First-principles data

According to PBEsol on r²SCAN geometries, Bi on Nb's site in amorphous Ni60Nb40 (mean over sites) (remark: not checked against measurements; a learned potential made the glass; only 1 site gave a value; sites were chosen for an easy hop of the host's atom) has a vacancy binding energy, Eb, with a neighbouring Nb vacancy (positive if attractive) of 0.10 eV.